Relaxed structures from a DFT study of Sn at the coincidence interface of Ru(0001) with two sheets of graphene

They can include metastable forms and reference structures, such as a clean host or a free molecule. Learned potentials proposed many of the starting structures, and made any amorphous part.

A slab (C64Ru91Sn), relaxed in r2SCAN+rVV10 with the first 45 atoms held:
156
Lattice="9.4387 2.3355 0 -6.7419 7.0064 0 0 0 32.23" pbc="T T F"
C 0.99 0.979 9.718
C 2.339 0.591 9.763
C 3.349 1.564 9.815
C 0.652 2.34 9.763
C 9.419 2.34 9.763
C -0.696 2.728 9.815
C 8.071 2.727 9.815
C 3.01 2.925 9.8
C 1.661 3.314 9.815
C 5.372 3.507 9.839
C 4.023 3.898 9.829
C 7.733 4.089 9.8
C 6.385 4.48 9.829
C 3.686 5.261 9.839
C 6.048 5.844 9.839
C -4.065 6.236 9.815
C 4.7 6.234 9.829
C 4.363 7.597 9.8
C 3.015 7.985 9.815
C 4.696 1.176 9.93
C 7.061 1.758 9.931
C 5.709 2.147 9.916
C -1.033 4.089 9.93
C -2.381 4.481 9.916
C 1.326 4.673 9.931
C 2.339 5.649 9.916
C -2.72 5.847 9.931
C 2.005 7.013 9.93
C -0.021 5.062 10.002
C -1.71 6.819 10.002
C 0.657 7.403 10.002
C -0.358 6.428 10.066
Ru -0.355 1.76 13.117
Ru 2.34 1.753 13.117
Ru 5.035 1.762 13.11
Ru -1.71 4.089 13.11
Ru 1.001 4.087 13.111
Ru 3.694 4.088 13.114
Ru 6.385 4.1 13.114
Ru -5.756 6.429 13.117
Ru -3.065 6.421 13.111
Ru -0.358 6.428 13.096
Ru 2.343 6.426 13.11
Ru 5.028 6.424 13.114
Ru 0.99 8.775 13.111
Sn 1.36 2.1 3.928
C 1.985 1.903 6.394
C 0.621 2.297 6.393
C -0.391 1.313 6.45
C 4.34 2.491 6.503
C 2.997 2.887 6.461
C -2.068 3.072 6.499
C 6.696 3.071 6.52
C 5.349 3.464 6.52
C 0.289 3.668 6.475
C -1.058 4.049 6.514
C 7.705 4.043 6.492
C 2.655 4.246 6.522
C 1.303 4.636 6.537
C -3.752 4.823 6.523
C 5.013 4.824 6.521
C 3.664 5.214 6.542
C -1.393 5.41 6.546
C -2.743 5.795 6.532
C 6.024 5.797 6.516
C -5.439 6.569 6.502
C -3.078 7.156 6.505
C -4.425 7.537 6.452
C 4.337 7.548 6.532
C -0.722 7.744 6.547
C -2.068 8.133 6.516
C 1.639 8.327 6.546
C 0.29 8.717 6.54
C 2.648 9.295 6.504
C 0.965 5.992 6.57
C -0.385 6.382 6.561
C 3.324 6.576 6.552
C 1.979 6.965 6.566
Ru -1.706 2.537 15.158
Ru 0.993 2.536 15.156
Ru 3.69 2.534 15.158
Ru 6.384 2.536 15.157
Ru 9.079 2.535 15.156
Ru -3.055 4.869 15.157
Ru -0.357 4.872 15.151
Ru 2.341 4.87 15.157
Ru 5.036 4.87 15.163
Ru -4.402 7.204 15.156
Ru -1.704 7.204 15.151
Ru 0.989 7.205 15.151
Ru 3.686 7.204 15.159
Ru -0.358 1.757 17.288
Ru 2.339 1.756 17.288
Ru 5.036 1.754 17.287
Ru -1.706 4.093 17.287
Ru 0.989 4.093 17.287
Ru 3.686 4.091 17.29
Ru 6.384 4.091 17.29
Ru -5.752 6.427 17.289
Ru -3.054 6.427 17.287
Ru -0.358 6.427 17.284
Ru 2.337 6.427 17.287
Ru 5.035 6.428 17.29
Ru 0.989 8.761 17.287
Ru -1.707 2.534 19.422
Ru 0.99 2.534 19.421
Ru 3.687 2.533 19.422
Ru 6.384 2.533 19.422
Ru 9.08 2.533 19.421
Ru -3.055 4.869 19.422
Ru -0.358 4.869 19.422
Ru 2.338 4.869 19.422
Ru 5.035 4.869 19.423
Ru -4.403 7.204 19.421
Ru -1.706 7.204 19.422
Ru 0.99 7.204 19.422
Ru 3.686 7.204 19.422
Ru -0.358 1.756 21.559
Ru 2.338 1.756 21.559
Ru 5.035 1.756 21.559
Ru -1.706 4.092 21.559
Ru 0.99 4.091 21.559
Ru 3.687 4.091 21.559
Ru 6.384 4.092 21.559
Ru -5.752 6.427 21.559
Ru -3.055 6.427 21.559
Ru -0.358 6.427 21.559
Ru 2.338 6.427 21.559
Ru 5.035 6.427 21.559
Ru 0.99 8.763 21.559
Ru -1.705 2.535 23.689
Ru 0.991 2.535 23.689
Ru 3.688 2.535 23.689
Ru 6.385 2.534 23.689
Ru 9.082 2.535 23.689
Ru -3.054 4.87 23.689
Ru -0.357 4.87 23.689
Ru 2.34 4.87 23.689
Ru 5.036 4.87 23.689
Ru -4.402 7.205 23.689
Ru -1.705 7.205 23.689
Ru 0.991 7.206 23.689
Ru 3.688 7.206 23.689
Ru -0.358 1.757 25.734
Ru 2.339 1.757 25.734
Ru 5.036 1.757 25.734
Ru -1.706 4.093 25.734
Ru 0.991 4.093 25.734
Ru 3.688 4.093 25.733
Ru 6.384 4.093 25.733
Ru -5.751 6.428 25.734
Ru -3.054 6.428 25.734
Ru -0.358 6.428 25.734
Ru 2.339 6.428 25.734
Ru 5.036 6.428 25.733
Ru 0.991 8.764 25.734

A slab (C64Ru91Sn, net moment 1.8 μB), relaxed in r2SCAN+rVV10 with the first 45 atoms held:
156
Lattice="9.4387 2.3355 0 -6.7419 7.0064 0 0 0 32.23" pbc="T T F"
C 0.99 0.979 9.718
C 2.339 0.591 9.763
C 3.349 1.564 9.815
C 0.652 2.34 9.763
C 9.419 2.34 9.763
C -0.696 2.728 9.815
C 8.071 2.727 9.815
C 3.01 2.925 9.8
C 1.661 3.314 9.815
C 5.372 3.507 9.839
C 4.023 3.898 9.829
C 7.733 4.089 9.8
C 6.385 4.48 9.829
C 3.686 5.261 9.839
C 6.048 5.844 9.839
C -4.065 6.236 9.815
C 4.7 6.234 9.829
C 4.363 7.597 9.8
C 3.015 7.985 9.815
C 4.696 1.176 9.93
C 7.061 1.758 9.931
C 5.709 2.147 9.916
C -1.033 4.089 9.93
C -2.381 4.481 9.916
C 1.326 4.673 9.931
C 2.339 5.649 9.916
C -2.72 5.847 9.931
C 2.005 7.013 9.93
C -0.021 5.062 10.002
C -1.71 6.819 10.002
C 0.657 7.403 10.002
C -0.358 6.428 10.066
Ru -0.355 1.76 13.117
Ru 2.34 1.753 13.117
Ru 5.035 1.762 13.11
Ru -1.71 4.089 13.11
Ru 1.001 4.087 13.111
Ru 3.694 4.088 13.114
Ru 6.385 4.1 13.114
Ru -5.756 6.429 13.117
Ru -3.065 6.421 13.111
Ru -0.358 6.428 13.096
Ru 2.343 6.426 13.11
Ru 5.028 6.424 13.114
Ru 0.99 8.775 13.111
Sn 2.015 1.938 3.694
C 1.99 1.921 6.435
C -0.373 1.336 6.484
C 0.635 2.312 6.46
C 4.354 2.505 6.506
C 3.007 2.899 6.47
C -2.055 3.089 6.505
C 6.71 3.088 6.518
C 5.362 3.479 6.513
C 0.302 3.676 6.507
C -1.045 4.062 6.523
C 7.72 4.062 6.503
C 2.665 4.26 6.505
C 1.316 4.647 6.525
C -3.74 4.84 6.506
C 5.024 4.841 6.504
C 3.676 5.231 6.513
C -1.381 5.424 6.541
C -2.729 5.812 6.523
C 6.035 5.814 6.505
C 0.979 6.008 6.545
C -5.428 6.588 6.484
C 3.338 6.592 6.517
C 1.99 6.981 6.532
C -3.063 7.173 6.507
C -4.413 7.558 6.46
C 4.35 7.564 6.503
C -0.707 7.76 6.546
C -2.054 8.149 6.525
C 1.653 8.343 6.522
C 0.305 8.733 6.532
C 2.663 9.316 6.494
C -0.37 6.397 6.552
Ru -1.706 2.537 15.158
Ru 0.993 2.536 15.156
Ru 3.69 2.534 15.158
Ru 6.384 2.536 15.157
Ru 9.079 2.535 15.156
Ru -3.055 4.869 15.157
Ru -0.357 4.872 15.151
Ru 2.341 4.87 15.157
Ru 5.036 4.87 15.163
Ru -4.402 7.204 15.156
Ru -1.704 7.204 15.151
Ru 0.989 7.205 15.151
Ru 3.686 7.204 15.158
Ru -0.358 1.757 17.288
Ru 2.339 1.756 17.288
Ru 5.036 1.754 17.287
Ru -1.706 4.093 17.287
Ru 0.989 4.093 17.287
Ru 3.686 4.091 17.29
Ru 6.384 4.091 17.29
Ru -5.752 6.427 17.289
Ru -3.054 6.427 17.287
Ru -0.358 6.427 17.284
Ru 2.337 6.427 17.287
Ru 5.035 6.428 17.29
Ru 0.989 8.761 17.287
Ru -1.707 2.534 19.422
Ru 0.99 2.534 19.421
Ru 3.687 2.533 19.422
Ru 6.384 2.533 19.422
Ru 9.08 2.533 19.421
Ru -3.055 4.869 19.422
Ru -0.358 4.869 19.422
Ru 2.338 4.869 19.422
Ru 5.035 4.869 19.423
Ru -4.403 7.204 19.421
Ru -1.706 7.204 19.422
Ru 0.99 7.204 19.422
Ru 3.686 7.204 19.422
Ru -0.358 1.756 21.559
Ru 2.338 1.756 21.559
Ru 5.035 1.756 21.559
Ru -1.706 4.092 21.559
Ru 0.99 4.091 21.559
Ru 3.687 4.091 21.559
Ru 6.384 4.092 21.559
Ru -5.752 6.427 21.559
Ru -3.055 6.427 21.559
Ru -0.358 6.427 21.558
Ru 2.338 6.427 21.559
Ru 5.035 6.427 21.559
Ru 0.99 8.763 21.559
Ru -1.705 2.535 23.689
Ru 0.991 2.535 23.689
Ru 3.688 2.535 23.689
Ru 6.385 2.534 23.689
Ru 9.082 2.535 23.689
Ru -3.054 4.87 23.689
Ru -0.357 4.87 23.689
Ru 2.34 4.87 23.689
Ru 5.036 4.87 23.689
Ru -4.402 7.205 23.689
Ru -1.705 7.205 23.689
Ru 0.991 7.206 23.689
Ru 3.688 7.206 23.689
Ru -0.358 1.757 25.733
Ru 2.339 1.757 25.733
Ru 5.036 1.757 25.733
Ru -1.706 4.093 25.733
Ru 0.991 4.093 25.733
Ru 3.688 4.093 25.733
Ru 6.384 4.093 25.733
Ru -5.751 6.428 25.733
Ru -3.054 6.428 25.733
Ru -0.358 6.428 25.733
Ru 2.339 6.428 25.733
Ru 5.036 6.428 25.733
Ru 0.991 8.764 25.733
